Simulation summary

crystal  case  method  remark  thermodynamic transition level ε(+1/0) relative to the 4H-SiC valence band maximum [eV]
regular C-C bond with added H and OH near the interface of SiO2 on the polar faces of 4H-SiC (model 4)  1.1 Å into the 4H-SiC from interface 1, the Si face, (0001), of 4H-SiC against SiO2  HSE06  one site in one model; a lower structure may be missing; the defect moves or rebonds away from this site; its depth differs with its charge; this method missed its lab check  0.99